DFT results

| crystal | symmetry | system | theory | remark | electron band mass [m_e] |
|---|---|---|---|---|---|
| Rb$_3$BiAs$_6$Se$_{12}$ | P$\bar{3}$ | in the unit cell of K$_3$BiAs$_6$Se$_{12}$ | r²SCAN | - | 0.37 |
| Mg$_2$CrTaN$_4$ | P2/m | - | r²SCAN | - | 0.42 |
| magnesium metasilicate | P2$_1$/c | under biaxial strain of +1% in the (100) plane | GGA-PBEsol | - | 0.42 |
| Sr$_2$ZnO$_3$ | P$\bar{3}$m1 | - | LMBJ | - | 0.47 |
| SrPtO3 | P6322 | on the lattice of CaPtO3 | TASK | doubtful | 2.01 |
| magnesium gallate | Cmce | - | r²SCAN | - | 0.31 |
| Cs$_2$NiBrCl$_5$ | I4mm | under biaxial strain of -1.2% in the (001) plane | HSE | - | 1.16 |
| C$_{13}$H$_{16}$Ru | P2$_1$2$_1$2$_1$ | at a pressure of 2 GPa | vdW-DF-cx | - | 4.12 |